| Compound | Symmetry | System | Method | off-centre shift of silicon relative to the lattice site [Å] |
|---|---|---|---|---|
| β-Ga2O3 | C2/m | Si on Ga's site, tetrahedral Ga site, charge +1 | r²SCAN | 0.01 |
| α-Al2O3 | - | Si_Al defect, in the q = -1 charge state | r²SCAN | 0.32 |